Relaxed structures from a DFT study of these cases:
- MoO2Cl2 adsorbed on a full inhibitor layer of aniline (bound by aniline + OH* → C6H6N* + H2O; 4.9 per nm²) on hydroxylated wurtzite ZnO(0001), with 5.6 bridging OH per nm²
- the reaction [C6H6N]* + MoO2Cl2 → Cl* + [C6H6N]MoO2Cl at a full inhibitor layer of aniline (bound by aniline + OH* → C6H6N* + H2O; 4.9 per nm²) on hydroxylated wurtzite ZnO(0001), with 5.6 bridging OH per nm²
- the reaction MoO2Cl2 → MoO2Cl* + Cl* at a full inhibitor layer of aniline (bound by aniline + OH* → C6H6N* + H2O; 4.9 per nm²) on hydroxylated wurtzite ZnO(0001), with 5.6 bridging OH per nm²
- MoO2Cl2 adsorbed on a full inhibitor layer of aniline (bound by aniline + OH* → C6H6N* + H2O; 4.9 per nm²), less one molecule per cell, on hydroxylated wurtzite ZnO(0001), with 5.6 bridging OH per nm²
- the reaction [C6H6N]* + MoO2Cl2 → Cl* + [C6H6N]MoO2Cl at a full inhibitor layer of aniline (bound by aniline + OH* → C6H6N* + H2O; 4.9 per nm²), less one molecule per cell, on hydroxylated wurtzite ZnO(0001), with 5.6 bridging OH per nm²
- the reaction MoO2Cl2 → MoO2Cl* + Cl* at a full inhibitor layer of aniline (bound by aniline + OH* → C6H6N* + H2O; 4.9 per nm²), less one molecule per cell, on hydroxylated wurtzite ZnO(0001), with 5.6 bridging OH per nm²

They can include metastable forms and reference structures, such as a clean host or a free molecule. Learned potentials proposed many of the starting structures, and made any amorphous part.

A slab (C42H51N7O65Zn64), relaxed in r2SCAN+rVV10 with the first 72 atoms held:
229
Lattice="12.9027 0 0 -6.4513 11.174 0 0 0 30" pbc="T T F"
H -0.041 1.796 6
H 6.411 1.796 6
H -1.653 4.59 6
H 4.798 4.59 6
H -3.266 7.383 6
H 3.185 7.383 6
H -4.879 10.177 6
H 1.572 10.177 6
O -0.044 1.796 6.964
O 3.194 1.811 6.997
O 6.407 1.796 6.964
O 9.645 1.811 6.997
O -1.657 4.589 6.964
O 1.581 4.605 6.997
O 4.794 4.589 6.964
O 8.033 4.605 6.997
O -3.27 7.383 6.964
O -0.032 7.398 6.997
O 3.182 7.383 6.964
O 6.42 7.398 6.997
O -4.883 10.176 6.964
O -1.644 10.192 6.997
O 1.569 10.176 6.964
O 4.807 10.192 6.997
Zn 4.696 0.817 7.592
Zn 11.148 0.817 7.592
Zn 1.662 0.919 7.625
Zn 8.113 0.919 7.625
Zn 3.084 3.61 7.592
Zn 9.535 3.61 7.592
Zn 0.049 3.712 7.625
Zn 6.5 3.712 7.625
Zn 1.471 6.404 7.592
Zn 7.922 6.404 7.592
Zn -1.564 6.506 7.625
Zn 4.887 6.506 7.625
Zn -0.142 9.197 7.592
Zn 6.309 9.197 7.592
Zn -3.177 9.299 7.625
Zn 3.275 9.299 7.625
O 1.54 0.836 9.559
O 7.991 0.836 9.559
O 4.808 0.884 9.586
O 11.26 0.884 9.586
O -0.073 3.629 9.559
O 6.379 3.629 9.559
O 3.196 3.677 9.586
O 9.647 3.677 9.586
O -1.686 6.423 9.559
O 4.766 6.423 9.559
O 1.583 6.471 9.586
O 8.034 6.471 9.586
O -3.298 9.216 9.559
O 3.153 9.216 9.559
O -0.03 9.264 9.586
O 6.421 9.264 9.586
Zn 3.163 1.796 10.166
Zn 9.615 1.796 10.166
Zn 1.551 4.59 10.166
Zn 8.002 4.59 10.166
Zn -0.062 7.383 10.166
Zn 6.389 7.383 10.166
Zn -1.675 10.177 10.166
Zn 4.776 10.177 10.166
Zn -0.034 1.787 10.272
Zn 6.417 1.787 10.272
Zn -1.647 4.58 10.272
Zn 4.804 4.58 10.272
Zn -3.26 7.374 10.272
Zn 3.191 7.374 10.272
Zn -4.873 10.168 10.272
Zn 1.578 10.168 10.272
O 9.573 1.771 12.104
O -0.033 1.82 12.238
O 3.178 1.808 12.168
O 6.399 1.791 12.213
O -1.66 4.54 12.223
O 4.769 4.538 12.208
O 1.466 4.631 12.158
O 7.947 4.589 12.151
O -3.271 7.303 12.198
O -0.026 7.403 12.151
O 3.257 7.405 12.199
O 6.357 7.425 12.154
O 1.569 10.066 12.206
O -4.85 10.195 12.226
O -1.637 10.165 12.163
O 4.834 10.216 12.154
Zn 8.008 0.781 12.734
Zn 9.569 3.627 12.717
Zn -3.234 9.194 12.75
Zn 4.78 0.849 12.828
Zn 11.198 0.905 12.785
Zn 3.079 3.693 12.776
Zn -1.592 6.43 12.77
Zn 4.812 6.398 12.848
Zn 1.614 6.502 12.802
Zn 7.94 6.458 12.764
Zn 1.584 0.893 12.871
Zn 6.382 3.64 12.896
Zn -0.068 9.219 12.929
Zn 3.252 9.269 12.856
Zn 6.415 9.27 12.866
Zn -0.051 3.655 12.972
O 7.97 0.598 14.637
O 11.063 1.064 14.723
O 9.502 3.585 14.665
O 2.876 3.793 14.72
O -1.514 6.408 14.717
O 7.845 6.514 14.735
O 1.813 6.689 14.731
O -3.216 8.997 14.673
O 4.829 0.849 14.813
O 4.834 6.202 14.784
O 3.41 9.356 14.8
O 1.623 0.942 14.854
O 6.381 3.615 14.878
O -0.14 9.191 14.948
O 6.534 9.346 14.857
O -0.153 3.64 15.001
Zn 8.009 4.652 15.346
Zn -3.25 7.154 15.26
Zn 6.526 1.688 15.413
Zn 9.358 1.778 15.397
Zn 3.236 1.939 15.387
Zn -1.857 4.583 15.365
Zn 3.475 7.502 15.441
Zn -4.639 10.187 15.357
Zn 4.925 10.428 15.445
Zn -0.125 1.726 15.524
Zn 4.621 4.387 15.479
Zn 1.409 4.84 15.508
Zn 0.064 7.309 15.493
Zn 6.287 7.415 15.463
Zn 1.608 10.029 15.509
Zn -1.787 10.138 15.481
O 9.545 5.493 16.511
N 4.207 2.851 16.946
N -3.266 10.493 16.92
N 12.451 0.266 16.969
N 7.884 1.835 16.973
N 0.695 6.039 17.019
N 4.964 7.87 16.961
H -4.233 7.991 17.031
H -6.016 10.937 16.956
H 5.152 2.514 17.122
H 6.811 4.314 17.125
H 3.29 0.28 17.243
H 5.248 8.833 17.152
H 8.049 0.88 17.296
H 1.471 6.624 17.33
N 2.088 9.624 17.33
H 1.565 3.074 17.389
H -1.002 3.985 17.396
H 3.063 9.347 17.364
H 9.666 5.521 17.468
H 3.351 5.803 17.525
C -3.908 8.388 17.992
H 10.511 1.773 18.135
C 7.708 2.623 18.127
C 7.173 3.917 18.072
C -3.42 9.696 18.071
H -0.396 10.36 18.099
C 3.549 2.789 18.192
C -1.006 4.728 18.195
C -0.09 5.78 18.158
C 4.758 7.276 18.228
C 12.178 0.425 18.348
C 2.155 2.907 18.29
C 3.848 6.23 18.395
C 1.642 9.839 18.612
C 11.158 1.244 18.832
C 0.323 10.234 18.908
H -5.568 10.308 18.925
H 8.43 6.608 19.037
H 6.486 5.635 19.135
C -4.094 7.617 19.13
H 10.279 3.789 19.248
C 6.95 4.663 19.219
H 5.344 2.424 19.324
C -1.879 4.575 19.269
C 0.001 6.612 19.286
H 0.722 7.423 19.292
H 6.127 8.564 19.259
C -3.17 10.216 19.344
C 6.529 10.935 19.283
H 3.595 0.076 19.429
C 7.993 2.11 19.401
C 4.268 2.543 19.371
C 5.403 7.769 19.368
H 8.376 1.101 19.488
C 1.511 2.801 19.516
H 3.552 9.398 19.503
H 0.433 2.888 19.563
C 3.535 5.751 19.66
C 2.525 9.682 19.702
H 2.788 4.977 19.765
C 10.985 1.402 20.203
C -0.059 10.479 20.221
C -1.794 5.417 20.367
C -0.829 6.421 20.378
C -3.833 8.145 20.388
H -1.064 10.82 20.421
C 7.774 2.859 20.549
C 7.262 4.149 20.47
C -3.378 9.453 20.483
H 10.208 2.058 20.565
C 3.621 2.445 20.595
C 5.098 7.284 20.631
C 6.343 11.083 20.646
C 2.24 2.575 20.679
C 4.151 6.28 20.788
C 2.122 9.898 21.006
C 11.791 0.743 21.119
H -2.474 5.289 21.201
H -0.738 7.088 21.227
H -3.989 7.543 21.274
C 0.82 10.308 21.283
H -5.903 10.556 21.328
H 7.064 4.731 21.362
H 4.212 2.26 21.486
H 7.992 2.411 21.513
H 5.601 7.708 21.494
H -3.183 9.894 21.455
H 1.728 2.489 21.629
H 3.889 5.909 21.771
H 2.841 9.763 21.806
H 11.636 0.883 22.182
H 0.498 10.497 22.3

A slab (C42Cl2H51MoN7O67Zn64), relaxed in r2SCAN+rVV10 with the first 72 atoms held:
234
Lattice="12.9027 0 0 -6.4513 11.174 0 0 0 32.5" pbc="T T F"
H -0.041 1.796 6
H 6.411 1.796 6
H -1.653 4.59 6
H 4.798 4.59 6
H -3.266 7.383 6
H 3.185 7.383 6
H -4.879 10.177 6
H 1.572 10.177 6
O -0.044 1.796 6.964
O 3.194 1.811 6.997
O 6.407 1.796 6.964
O 9.645 1.811 6.997
O -1.657 4.589 6.964
O 1.581 4.605 6.997
O 4.794 4.589 6.964
O 8.033 4.605 6.997
O -3.27 7.383 6.964
O -0.032 7.398 6.997
O 3.182 7.383 6.964
O 6.42 7.398 6.997
O -4.883 10.176 6.964
O -1.644 10.192 6.997
O 1.569 10.176 6.964
O 4.807 10.192 6.997
Zn 4.696 0.817 7.592
Zn 11.148 0.817 7.592
Zn 1.662 0.919 7.625
Zn 8.113 0.919 7.625
Zn 3.084 3.61 7.592
Zn 9.535 3.61 7.592
Zn 0.049 3.712 7.625
Zn 6.5 3.712 7.625
Zn 1.471 6.404 7.592
Zn 7.922 6.404 7.592
Zn -1.564 6.506 7.625
Zn 4.887 6.506 7.625
Zn -0.142 9.197 7.592
Zn 6.309 9.197 7.592
Zn -3.177 9.299 7.625
Zn 3.275 9.299 7.625
O 1.54 0.836 9.559
O 7.991 0.836 9.559
O 4.808 0.884 9.586
O 11.26 0.884 9.586
O -0.073 3.629 9.559
O 6.379 3.629 9.559
O 3.196 3.677 9.586
O 9.647 3.677 9.586
O -1.686 6.423 9.559
O 4.766 6.423 9.559
O 1.583 6.471 9.586
O 8.034 6.471 9.586
O -3.298 9.216 9.559
O 3.153 9.216 9.559
O -0.03 9.264 9.586
O 6.421 9.264 9.586
Zn 3.163 1.796 10.166
Zn 9.615 1.796 10.166
Zn 1.551 4.59 10.166
Zn 8.002 4.59 10.166
Zn -0.062 7.383 10.166
Zn 6.389 7.383 10.166
Zn -1.675 10.177 10.166
Zn 4.776 10.177 10.166
Zn -0.034 1.787 10.272
Zn 6.417 1.787 10.272
Zn -1.647 4.58 10.272
Zn 4.804 4.58 10.272
Zn -3.26 7.374 10.272
Zn 3.191 7.374 10.272
Zn -4.873 10.168 10.272
Zn 1.578 10.168 10.272
O 9.575 1.811 12.123
O 1.503 4.625 12.145
O -0.035 7.325 12.135
O 4.867 10.234 12.145
O -0.027 1.785 12.236
O 3.158 1.811 12.17
O 6.397 1.775 12.197
O 4.763 4.579 12.2
O 7.963 4.587 12.156
O -3.27 7.35 12.218
O 3.253 7.39 12.194
O 6.351 7.42 12.153
O 1.606 10.066 12.187
O -4.879 10.218 12.215
O -1.625 10.174 12.178
O -1.695 4.523 12.267
Zn 8.021 0.785 12.716
Zn -3.28 9.252 12.731
Zn 4.761 0.891 12.805
Zn 11.187 0.906 12.81
Zn 6.36 3.644 12.832
Zn 9.523 3.624 12.839
Zn 3.113 3.694 12.811
Zn -1.621 6.427 12.79
Zn 1.633 6.48 12.835
Zn 7.929 6.46 12.77
Zn -0.02 9.163 12.792
Zn 3.302 9.252 12.811
Zn 1.591 0.883 12.949
Zn -0.008 3.631 12.879
Zn 4.811 6.422 12.927
Zn 6.422 9.25 12.909
O 7.946 0.575 14.602
O 11.011 1.116 14.746
O 2.953 3.781 14.743
O 7.912 6.513 14.725
O -3.226 9.222 14.689
O 3.482 9.392 14.728
O 4.788 0.855 14.827
O 6.312 3.545 14.766
O -1.641 6.377 14.78
O 1.793 6.661 14.753
O -0.076 9.048 14.785
O 1.641 0.93 14.927
O -0.078 3.611 14.888
O 9.428 3.666 14.891
O 4.802 6.276 14.856
O 6.556 9.295 14.875
Zn -1.599 10.144 15.041
Zn -1.765 4.489 15.113
Zn -3.313 7.332 15.153
Zn 1.653 9.952 15.338
Zn 6.5 1.701 15.379
Zn 7.806 4.659 15.417
Zn 4.991 10.433 15.429
Zn -0.129 1.727 15.506
Zn 9.307 1.739 15.53
Zn 3.224 1.97 15.52
Zn 1.495 4.79 15.509
Zn 0.043 7.201 15.536
Zn 3.429 7.585 15.53
Zn 4.696 4.452 15.589
Zn -4.732 10.153 15.58
Zn 6.307 7.34 15.679
N 12.412 0.308 16.973
H 7.758 0.505 16.955
N 7.79 1.526 16.967
N 4.27 2.921 16.999
N 0.641 5.833 17.021
N 4.967 8.125 17.029
H 0.481 0.042 17.137
H 5.227 2.598 17.147
H -0.916 3.609 17.133
N 1.942 9.105 17.063
H 3.238 0.145 17.206
H -0.76 8.974 17.208
H 5.304 9.081 17.151
Cl 6.787 5.364 17.325
H 1.358 6.46 17.391
Cl -3.155 7.582 17.425
H 2.909 9.206 17.353
N -3.907 10.587 17.361
H 3.525 5.969 17.564
H 9.824 0.105 17.698
H 1.682 2.829 17.712
C -0.834 4.157 18.071
C -0.041 5.314 18.139
C -0.239 8.997 18.163
C 1.158 9.067 18.207
C 11.862 0.473 18.269
C 7.574 1.843 18.338
C 3.739 3.095 18.302
H 8.811 3.581 18.349
C 4.614 7.67 18.31
C 10.499 0.332 18.517
C 2.369 3.002 18.542
C 3.808 6.541 18.45
H 7.289 8.96 18.615
H 6.263 0.169 18.66
C -3.962 10.35 18.68
H -2.593 5.434 18.765
C 8.194 2.924 18.942
C 6.763 1.014 19.119
H 10.873 2.736 19.135
H 4.03 0.61 19.175
H 0.853 0.882 19.184
H 5.644 3.468 19.221
C -1.419 3.622 19.215
O 9.443 5.474 19.195
H -2.043 8.923 19.271
C -0.974 8.962 19.336
C -4.851 9.379 19.273
C -0.203 0.737 19.356
C 4.587 3.317 19.394
C 0.092 5.929 19.391
H 5.482 9.308 19.393
H 0.699 6.819 19.472
C 4.949 8.371 19.474
C 1.751 9.074 19.477
H 2.825 9.111 19.536
C -3.17 11.114 19.582
C 3.349 6.141 19.69
C 9.998 0.444 19.81
C 1.871 3.078 19.837
H 2.681 5.3 19.753
Mo -4.091 7.135 19.754
H 8.941 0.327 19.982
H 0.808 3.012 19.997
C 8.052 3.149 20.306
C -1.257 4.236 20.45
O 7.307 6.662 20.355
C 6.64 1.223 20.484
C -0.504 5.401 20.525
C 12.2 0.838 20.644
C -0.377 8.998 20.587
C 1.008 9.05 20.642
C 4.089 3.349 20.686
C 4.534 7.935 20.725
C -5.159 9.509 20.667
H 8.558 3.995 20.75
C 3.726 6.817 20.844
C 10.842 0.687 20.883
C 2.726 3.219 20.92
C -3.389 11.087 20.933
H 6.029 0.544 21.066
C 7.297 2.286 21.09
O -3.089 7.511 21.062
H 6.937 8.916 21.071
H -1.733 3.816 21.327
H -0.018 1.053 21.457
H 4.778 3.509 21.507
H -0.378 5.916 21.47
H -0.989 8.954 21.479
C -4.419 10.311 21.491
H 3.669 0.545 21.57
H 4.806 8.51 21.604
H 1.527 9.066 21.595
H 3.368 6.483 21.811
H 10.436 0.77 21.884
H 2.326 3.259 21.927
H 7.21 2.452 22.157
H -4.625 10.347 22.552

A slab (C42Cl2H51MoN7O67Zn64), relaxed in r2SCAN+rVV10 with the first 72 atoms held:
234
Lattice="12.9027 0 0 -6.4513 11.174 0 0 0 32.5" pbc="T T F"
H -0.041 1.796 6
H 6.411 1.796 6
H -1.653 4.59 6
H 4.798 4.59 6
H -3.266 7.383 6
H 3.185 7.383 6
H -4.879 10.177 6
H 1.572 10.177 6
O -0.044 1.796 6.964
O 3.194 1.811 6.997
O 6.407 1.796 6.964
O 9.645 1.811 6.997
O -1.657 4.589 6.964
O 1.581 4.605 6.997
O 4.794 4.589 6.964
O 8.033 4.605 6.997
O -3.27 7.383 6.964
O -0.032 7.398 6.997
O 3.182 7.383 6.964
O 6.42 7.398 6.997
O -4.883 10.176 6.964
O -1.644 10.192 6.997
O 1.569 10.176 6.964
O 4.807 10.192 6.997
Zn 4.696 0.817 7.592
Zn 11.148 0.817 7.592
Zn 1.662 0.919 7.625
Zn 8.113 0.919 7.625
Zn 3.084 3.61 7.592
Zn 9.535 3.61 7.592
Zn 0.049 3.712 7.625
Zn 6.5 3.712 7.625
Zn 1.471 6.404 7.592
Zn 7.922 6.404 7.592
Zn -1.564 6.506 7.625
Zn 4.887 6.506 7.625
Zn -0.142 9.197 7.592
Zn 6.309 9.197 7.592
Zn -3.177 9.299 7.625
Zn 3.275 9.299 7.625
O 1.54 0.836 9.559
O 7.991 0.836 9.559
O 4.808 0.884 9.586
O 11.26 0.884 9.586
O -0.073 3.629 9.559
O 6.379 3.629 9.559
O 3.196 3.677 9.586
O 9.647 3.677 9.586
O -1.686 6.423 9.559
O 4.766 6.423 9.559
O 1.583 6.471 9.586
O 8.034 6.471 9.586
O -3.298 9.216 9.559
O 3.153 9.216 9.559
O -0.03 9.264 9.586
O 6.421 9.264 9.586
Zn 3.163 1.796 10.166
Zn 9.615 1.796 10.166
Zn 1.551 4.59 10.166
Zn 8.002 4.59 10.166
Zn -0.062 7.383 10.166
Zn 6.389 7.383 10.166
Zn -1.675 10.177 10.166
Zn 4.776 10.177 10.166
Zn -0.034 1.787 10.272
Zn 6.417 1.787 10.272
Zn -1.647 4.58 10.272
Zn 4.804 4.58 10.272
Zn -3.26 7.374 10.272
Zn 3.191 7.374 10.272
Zn -4.873 10.168 10.272
Zn 1.578 10.168 10.272
O 9.555 1.754 12.093
O 7.944 4.63 12.137
O -0.025 7.396 12.141
O 6.363 7.37 12.144
O 4.783 10.222 12.136
O -0.03 1.805 12.238
O 3.203 1.793 12.168
O 6.401 1.788 12.219
O 4.76 4.533 12.203
O -1.646 4.555 12.198
O 1.493 4.626 12.16
O -3.269 7.35 12.212
O 3.248 7.401 12.21
O 1.547 10.086 12.207
O -1.63 10.173 12.175
O -4.848 10.183 12.267
Zn 9.57 3.637 12.628
Zn 6.351 9.229 12.734
Zn 7.999 0.782 12.788
Zn 11.182 0.913 12.773
Zn 3.092 3.672 12.8
Zn -1.6 6.441 12.786
Zn 1.594 6.498 12.833
Zn 7.973 6.477 12.827
Zn -3.181 9.202 12.827
Zn 4.798 0.845 12.886
Zn 1.607 0.925 12.853
Zn -0.046 3.665 12.935
Zn 6.393 3.65 12.863
Zn 4.802 6.38 12.855
Zn 3.205 9.27 12.86
Zn -0.065 9.201 12.951
O 9.518 3.589 14.533
O 7.971 0.625 14.707
O 11.047 1.054 14.71
O 2.904 3.703 14.741
O -1.552 6.397 14.705
O 6.394 9.27 14.713
O 6.392 3.658 14.825
O 4.822 6.194 14.802
O 7.915 6.569 14.807
O 1.776 6.659 14.767
O -3.226 9.152 14.819
O 3.324 9.364 14.807
O 4.861 0.846 14.878
O 1.653 0.897 14.883
O -0.137 3.606 14.934
O -0.125 9.148 14.933
Zn -4.829 10.136 14.931
Zn -1.837 4.546 15.323
Zn 8.059 4.641 15.325
Zn 6.545 1.769 15.429
Zn 9.374 1.856 15.374
Zn 3.458 7.503 15.371
Zn 4.877 10.401 15.399
Zn -0.135 1.717 15.465
Zn 3.269 1.873 15.543
Zn 4.631 4.359 15.485
Zn 1.451 4.767 15.501
Zn -3.216 7.194 15.457
Zn 6.292 7.381 15.484
Zn 0.007 7.255 15.599
Zn -1.682 10.148 15.599
Zn 1.567 10.051 15.569
O 9.594 5.204 16.51
N 12.505 0.18 16.861
N 7.935 2.148 16.94
H 6.658 4.58 16.929
N 5.005 8.01 16.919
H -5.882 11.031 16.856
N 4.271 2.878 17.006
N 0.713 5.814 17.042
H 5.217 2.517 17.134
H 5.309 8.974 17.059
H -0.778 3.58 17.203
H 8.105 1.252 17.395
H 3.528 5.87 17.431
H 1.444 6.431 17.393
Cl -2.071 7.651 17.449
N 1.802 9.494 17.397
H 9.62 5.233 17.471
H 2.55 8.815 17.493
O -2.405 10.5 17.478
H 1.677 2.899 17.696
H 10.038 0.075 17.905
C 7.169 4.325 17.855
C 7.807 3.085 17.997
H 6.553 0.324 18.055
C -0.755 4.171 18.116
C 12.155 0.287 18.224
C 0.026 5.329 18.168
C 4.673 7.528 18.195
C 3.74 2.965 18.316
C 3.857 6.403 18.325
C 2.363 2.97 18.541
C 10.825 0.23 18.64
C 1.371 9.85 18.65
H 6.546 6.158 18.767
H 1.289 0.478 18.891
C 7.048 5.212 18.917
C 0.535 10.957 18.891
Mo -2.554 9.598 19.024
C 0.251 0.396 19.198
H 10.885 2.802 19.162
C -1.437 3.711 19.234
C 8.284 2.776 19.276
H 5.654 3.002 19.287
H -5.09 9.125 19.268
H 5.665 9.088 19.293
H 8.773 1.828 19.425
C 4.584 3.023 19.433
C 0.109 6.001 19.394
C 5.081 8.178 19.368
H 0.676 6.923 19.456
H 2.778 5.12 19.634
C 3.454 5.953 19.569
H 2.424 8.259 19.624
N -4.206 8.716 19.567
C 1.854 3.054 19.831
O -1.256 8.903 19.823
C 1.801 9.127 19.781
C 10.511 0.276 19.993
H 0.785 3.059 19.975
C 6.695 0.189 20.188
C 7.495 4.865 20.183
H 9.481 0.189 20.309
H 6.076 1.063 20.334
C 8.111 3.632 20.352
C -1.329 4.376 20.448
Cl 3.453 0.071 20.547
C -0.067 0.46 20.546
C -0.538 5.52 20.519
H -2.613 6.816 20.503
C 4.686 7.712 20.615
C 4.074 3.108 20.717
C 3.876 6.592 20.727
C -4.299 8.1 20.827
C 2.7 3.128 20.928
C 11.508 0.397 20.954
H 7.344 5.536 21.018
C 1.464 9.505 21.064
C -3.366 7.137 21.21
H 0.734 0.564 21.268
H 8.465 3.325 21.331
H -1.845 3.996 21.321
C 0.701 10.651 21.289
H 6.913 9.269 21.437
H -0.437 6.064 21.452
H 4.983 8.254 21.502
H 4.762 3.153 21.555
H 3.549 6.233 21.695
C 7.614 8.498 21.727
H 2.29 3.191 21.929
H 1.819 8.909 21.899
H 11.249 0.432 22.005
H 0.441 10.964 22.292
C -3.421 6.588 22.479
H -2.694 5.836 22.763
C 7.558 7.931 22.993
C 8.491 6.976 23.377
H 6.786 8.248 23.684
H 8.449 6.539 24.367

A slab (C36ClH45N6O65Zn64), relaxed in r2SCAN+rVV10 with the first 72 atoms held:
217
Lattice="12.9027 0 0 -6.4513 11.174 0 0 0 32.5" pbc="T T F"
H -0.041 1.796 6
H 6.411 1.796 6
H -1.653 4.59 6
H 4.798 4.59 6
H -3.266 7.383 6
H 3.185 7.383 6
H -4.879 10.177 6
H 1.572 10.177 6
O -0.044 1.796 6.964
O 3.194 1.811 6.997
O 6.407 1.796 6.964
O 9.645 1.811 6.997
O -1.657 4.589 6.964
O 1.581 4.605 6.997
O 4.794 4.589 6.964
O 8.033 4.605 6.997
O -3.27 7.383 6.964
O -0.032 7.398 6.997
O 3.182 7.383 6.964
O 6.42 7.398 6.997
O -4.883 10.176 6.964
O -1.644 10.192 6.997
O 1.569 10.176 6.964
O 4.807 10.192 6.997
Zn 4.696 0.817 7.592
Zn 11.148 0.817 7.592
Zn 1.662 0.919 7.625
Zn 8.113 0.919 7.625
Zn 3.084 3.61 7.592
Zn 9.535 3.61 7.592
Zn 0.049 3.712 7.625
Zn 6.5 3.712 7.625
Zn 1.471 6.404 7.592
Zn 7.922 6.404 7.592
Zn -1.564 6.506 7.625
Zn 4.887 6.506 7.625
Zn -0.142 9.197 7.592
Zn 6.309 9.197 7.592
Zn -3.177 9.299 7.625
Zn 3.275 9.299 7.625
O 1.54 0.836 9.559
O 7.991 0.836 9.559
O 4.808 0.884 9.586
O 11.26 0.884 9.586
O -0.073 3.629 9.559
O 6.379 3.629 9.559
O 3.196 3.677 9.586
O 9.647 3.677 9.586
O -1.686 6.423 9.559
O 4.766 6.423 9.559
O 1.583 6.471 9.586
O 8.034 6.471 9.586
O -3.298 9.216 9.559
O 3.153 9.216 9.559
O -0.03 9.264 9.586
O 6.421 9.264 9.586
Zn 3.163 1.796 10.166
Zn 9.615 1.796 10.166
Zn 1.551 4.59 10.166
Zn 8.002 4.59 10.166
Zn -0.062 7.383 10.166
Zn 6.389 7.383 10.166
Zn -1.675 10.177 10.166
Zn 4.776 10.177 10.166
Zn -0.034 1.787 10.272
Zn 6.417 1.787 10.272
Zn -1.647 4.58 10.272
Zn 4.804 4.58 10.272
Zn -3.26 7.374 10.272
Zn 3.191 7.374 10.272
Zn -4.873 10.168 10.272
Zn 1.578 10.168 10.272
O 9.568 1.798 12.104
O -0.033 7.366 12.146
O 6.364 7.369 12.144
O 4.785 10.239 12.133
O -0.044 1.832 12.239
O 3.212 1.79 12.176
O 6.393 1.793 12.225
O 4.775 4.517 12.208
O -1.663 4.57 12.221
O 1.488 4.61 12.161
O 7.953 4.616 12.164
O -3.271 7.321 12.193
O 3.259 7.395 12.201
O 1.584 10.086 12.194
O -4.883 10.204 12.248
O -1.607 10.172 12.158
Zn 8.013 0.795 12.748
Zn 9.575 3.653 12.739
Zn -3.204 9.198 12.689
Zn 6.33 9.222 12.738
Zn 1.589 0.949 12.83
Zn 11.179 0.923 12.787
Zn 3.096 3.678 12.803
Zn -1.619 6.446 12.843
Zn 1.612 6.485 12.808
Zn 7.974 6.475 12.842
Zn 4.803 0.835 12.884
Zn 6.402 3.648 12.911
Zn 4.805 6.37 12.856
Zn -0.029 9.191 12.882
Zn 3.233 9.256 12.864
Zn -0.066 3.683 12.965
O 7.989 0.614 14.648
O -3.266 9.156 14.625
O 11.056 1.069 14.726
O 9.52 3.617 14.681
O 2.898 3.712 14.746
O 1.821 6.638 14.737
O 6.381 9.27 14.722
O 4.832 6.159 14.79
O -1.587 6.464 14.778
O 7.91 6.595 14.81
O 3.395 9.33 14.8
Zn -4.839 10.147 14.847
O 4.855 0.761 14.902
O 1.637 0.913 14.856
O 6.417 3.619 14.896
O -0.027 9.128 14.864
O -0.166 3.652 14.974
Zn 6.557 1.696 15.446
Zn 9.363 1.818 15.42
Zn -1.869 4.634 15.446
Zn 8.04 4.703 15.379
Zn 3.464 7.47 15.448
Zn -1.679 10.014 15.412
Zn 4.892 10.424 15.426
Zn -0.137 1.751 15.499
Zn 3.265 1.87 15.475
Zn 4.638 4.351 15.513
Zn 1.437 4.795 15.503
Zn 0.06 7.27 15.52
Zn 6.271 7.379 15.473
Zn 1.637 10.026 15.511
Zn -3.235 7.313 15.579
O 9.517 5.478 16.606
H -5.865 10.972 16.724
N 12.56 0.189 16.872
N 4.931 7.877 16.939
N 7.929 1.84 16.999
N 4.249 2.842 16.983
N 0.668 5.942 17.012
H 5.181 8.857 17.077
H 5.188 2.48 17.151
H 6.91 4.333 17.2
H 8.086 0.876 17.301
H -0.709 3.641 17.293
Cl -2.39 8.747 17.325
H 1.402 6.524 17.414
N 2.064 9.739 17.369
H 1.639 3.249 17.509
H 2.98 9.332 17.522
H 9.562 5.396 17.567
H 3.435 5.767 17.651
H -0.364 10.761 17.704
C 7.276 3.918 18.138
C -0.922 4.389 18.055
C -0.2 5.587 18.067
C 7.777 2.611 18.169
C 3.616 2.805 18.248
C 4.78 7.346 18.243
C 12.418 0.199 18.279
H 10.32 0.664 18.262
C 2.241 3.024 18.388
C 3.939 6.258 18.484
C 1.371 9.812 18.554
C 0.087 10.379 18.618
H -4.868 10.883 18.637
C 11.187 0.457 18.885
H 10.532 3.149 19.044
C -1.827 4.086 19.071
C -5.836 11.076 19.095
H 6.717 5.674 19.228
C -0.379 6.454 19.153
H 0.171 7.39 19.182
H 6.075 8.791 19.169
H 5.415 2.298 19.316
C 7.119 4.671 19.294
C 5.416 7.947 19.336
C 8.067 2.07 19.431
C 4.351 2.489 19.398
H 8.389 1.038 19.497
C 1.63 2.951 19.633
H 0.564 3.118 19.715
C 3.706 5.813 19.779
H 2.918 8.904 19.753
C 1.926 9.344 19.765
C -0.616 10.452 19.81
H -1.612 10.878 19.809
H 3.022 4.993 19.944
C -2.009 4.964 20.129
C -1.265 6.143 20.169
C 11.066 0.412 20.268
C 7.431 4.124 20.532
C -5.966 11.027 20.473
C 3.736 2.41 20.638
C 7.892 2.813 20.59
C 5.188 7.495 20.628
H 10.102 0.601 20.725
C 2.373 2.65 20.768
H -2.713 4.726 20.916
C 4.326 6.43 20.859
H -1.385 6.839 20.991
C 1.225 9.437 20.957
C -0.056 9.986 20.995
C 12.159 0.108 21.071
H -5.097 10.795 21.079
H 7.288 4.706 21.434
H 4.337 2.161 21.506
H 8.11 2.353 21.548
H 5.683 7.994 21.453
H 1.886 2.586 21.734
H 4.131 6.081 21.866
H 1.684 9.061 21.865
H -0.606 10.047 21.926
H 12.052 0.068 22.148
